Computed values

a shorted capacitor of polar (Pca21) ZrO2 (001) between W(110) electrodes, 8 cation planes thick, bcc W strained to fit the film, abrupt single-domain model, polarization counted from cubic fluorite, with 1/2 F added for each outermost cation at its top interface, polarized toward the top interface, at the interface that the polarization points toward by r²SCAN+rVV10 (remark: not checked against measurements) => areal density of contacts from the film's O to the electrode's W 10.0 per nm², shortest length of contacts from the film's O to the electrode's W 1.97 Å, mean length of contacts from the film's O to the electrode's W 2.11 Å, areal density of contacts from the film's F to the electrode's W 2.5 per nm², shortest length of contacts from the film's F to the electrode's W 2.32 Å, mean length of contacts from the film's F to the electrode's W 2.42 Å
reaction Ta((CH3)3CN)(N(CH3)2)N* + H* → Ta((CH3)3CN)N* + HN(CH3)2* on N-terminated ε-TaN(10-11) by harmonic transition-state theory on r²SCAN+rVV10//rev-vdW-DF2 (remark: the same calculation in rev-vdW-DF2 missed its lab check on barriers; the saddle is only one stage's, and another may be higher; DFT didn't follow the whole path) => log10 of the forward rate constant in s⁻¹ (200 °C, per site at unit coverages) -15.0, log10 of the forward rate constant in s⁻¹ (300 °C, per site at unit coverages) -10.0, log10 of the forward rate constant in s⁻¹ (400 °C, per site at unit coverages) -6.4, log10 of the backward rate constant in s⁻¹ (300 °C, per site at unit coverages) 1.1
Ni at the Σ9 (114)[1-10] symmetric tilt grain boundary in bcc W, substituting for W, 2.35 solute atoms per nm² by r²SCAN + Landauer transport (remark: this method missed its lab check on pure metals' clean boundaries; the functionals differ widely on the added resistance; may not be converged) => specific resistance added to the clean boundary's 0.070 fΩ m², specific resistance 1.40 fΩ m², mean electron reflection probability 54.9 %, Landauer conductance per area 0.3930 ×10¹⁵ S/m²
tetragonal NbAs (I4_1md), suspended (001)-oriented film, 2.95 nm in thickness,, ordered adsorption of 8.3 H atoms per nm² on the top Nb face of an asymmetrically terminated film 20 atomic layers thick, current flow at 300 K along the in-plane <100> direction that conducts less, from projections on atom-centered spheres by DFT-r2SCAN (remark: magnetic here, unlike the bulk, perhaps spuriously; its moments are unsure; functionals differ widely on its moments; not relaxed again in its lowest spin state; another spin state competes) => share of the ballistic conductance (layer 18 from the top, As) 1.9 %, share of the ballistic conductance (layer 19 from the top, Nb) 10.4 %, share of the ballistic conductance (layer 20 from the top, As) 9.6 %
MgZnO2 (Pmc21), Y on Zn's site, an ordered alloy by HSE06 + a hydrogenic model with r²SCAN's band mass (remark: the host's gap may be too narrow; this method missed its lab check) => transition level above valence band (+1/0) 3.78 eV, transition level below conduction band (+1/0) 0.08 eV
C_O with added H near the a-Al2O3/a-InGaZnO4 interface, z = 0.1 Å into amorphous InGaZnO4, with z = 0 at interface 2 by DFT-HSE06 (remark: one site in one model; the passivant doesn't stay bonded at the defect) => net spin moment (charge state +5) 0.00 μB
2-atom rhodium cluster on the α-cristobalite SiO2(101) surface functionalized with 4.9 NH2 groups per nm², most favorable adsorption geometry found, cluster unreacted with the surface by rev-vdW-DF2 (remark: the same calculation in r2SCAN+rVV10 missed its lab check; may include a change of the surface itself; an atom lies within the surface; the surface is metastable, as it has a lower form) => binding energy per atom against isolated adatoms (positive if bound) 0.72 eV, energy to detach one atom as an isolated adatom 1.43 eV, energy per atom relative to the bulk metal 2.92 eV, binding energy per atom against free atoms (positive if bound) 3.19 eV
amorphous In-Ga-Zn oxide (In:Ga:Zn = 1:1:4), H atom (neighbours Zn at 1.69 Å (which has 3 O), Zn at 1.81 Å (3 O), Zn at 1.84 Å (3 O); nearest O at 2.67 and 2.75 Å) at an O vacancy holding one H (charge +1; as H on metal; the missing O was bonded to 1 In and 3 Zn; nearest metals Zn at 1.8 Å, Zn at 1.8 Å, Zn at 2.0 Å, In at 2.4 Å and Ga at 3.6 Å) by DFT-r2SCAN (remark: such values missed their lab check, which had only other elements; a learned potential made the glass; the sign means little, as η is near 1) => quadrupole coupling C_Q of ²H 0.043 MHz, field-gradient asymmetry η 0.99
hydroxylated β-Ga2O3(010), with 5.8 terminal OH and 5.8 bridging OH per nm², N atom (in H3N2; bonded to 2 H and N; accepting an H bond from O, donating an H bond to O) of the adsorbed product of the step OH* + N2H4 → NHNH2* + H2O, coverage 0.73 per nm² by PBEsol ΔSCF on r²SCAN+rVV10 geometries (remark: not checked against measurements; the product may have lower forms) => core-level N 1s binding-energy shift (relative to N bonded to 2 H and N in gaseous N2H4) -1.28 eV
amorphous GaZnO_x (Ga/Zn = 1/1), O atom (bonded to 2 Ga and 1 Zn; 2.84 Å from the defect) at an O vacancy (charge +2; the missing O was bonded to 1 Ga and 2 Zn; nearest metals Ga at 2.3 Å, Zn at 2.4 Å, Zn at 2.9 Å, Ga at 2.9 Å and Ga at 3.1 Å) by HSE06 on r²SCAN geometries (remark: such values missed their lab check; a learned potential made the glass) => quadrupole coupling C_Q of ¹⁷O 4.90 MHz
As replacing one Se atom in isolated 1L pentagonal PdSe2 by DFT-HSE06 (remark: such values missed their lab check) => transition level above valence band (0/-1) 1.39 eV, transition level below conduction band (0/-1) 0.82 eV, transition level relative to the vacuum level (0/-1) -4.58 eV
rutile GeO2 (P42/mnm), Co on Ge's site, charge -2, spin 3/2, about D2h symmetry, nucleus: O with 2 Ge at 1.81 Å and 1 Co at 2.01 Å, 2.01 Å from the atom with the most spin, mean of 2 alike by DD-PBE0 on HSE06 geometries => isotropic ¹⁷O hyperfine coupling a -21.9 MHz, axial ¹⁷O hyperfine coupling b (A∥ = a + 2b) -1.94 MHz, quadrupole coupling eQVzz/h of ¹⁷O 6.78 MHz, net spin on the atom (in its Voronoi cell) 0.041 electrons
amorphous InZnO_x (In/Zn = 5/1), In atom (bonded to 6 O; 2.78 Å from the defect) at interstitial H (charge +1; as a hydroxyl; nearest metals Zn at 2.4 Å, In at 2.6 Å, In at 2.7 Å, In at 2.8 Å and Zn at 2.8 Å) by DFT-r2SCAN (remark: such values missed their lab check, which had only other elements; a learned potential made the glass) => quadrupole coupling C_Q of ¹¹⁵In -252 MHz, field-gradient asymmetry η 0.52
the aqueous cleavage of the Si-H bond of SiH(OH)2-H by water, 3 further explicit waters, in pure water, associative path by r²SCAN-D4/SMD//B3LYP-D4 (remark: this method missed its lab check) => Gibbs energy of the reactant complex relative to the separated reactants (25 °C) 6.7 kJ/mol, Gibbs energy of the intermediate relative to the separated reactants (adduct, 25 °C) 69.5 kJ/mol, Gibbs energy of the second transition state relative to the separated reactants (Si-H breaks and H transfer, 25 °C) 77.4 kJ/mol, Gibbs energy of the product complex relative to the separated reactants (25 °C) -86.5 kJ/mol
cubic SrTiO3 (Pm-3m) with a 3.7% Y fraction on the Sr sublattice (6.2×10²⁰ cm⁻³), non-SOC calculation, ordered array of neutral impurities, host at its undoped r2SCAN lattice constants by TASK on r²SCAN geometries (remark: not checked against measurements; forms that distort the whole host were lower) => dopant scattering potential for electrons (rms matrix element times cell volume, between states 0.54 Å⁻¹ apart and 0.04 eV from the band edge) 2 eV Å³
amorphous In-Ga-Zn-O (In:Ga:Zn = 3:2:1), O atom (bonded to 3 In; 2.74 Å from the defect) at an O vacancy holding two H (charge 0; as two H on metals; the missing O was bonded to 2 In and 2 Ga; nearest metals Ga at 1.6 Å, Ga at 1.9 Å, In at 2.9 Å, In at 3.4 Å and In at 3.5 Å) by DFT-r2SCAN (remark: not checked against measurements; a learned potential made the glass; includes a lasting rearrangement of the glass; with the core hole its sign may differ) => initial-state O 1s binding-energy shift (relative to its element's mean in the defect-free film) 0.21 eV, initial-state O 1s binding-energy shift (relative to the same atom without the defect) 0.42 eV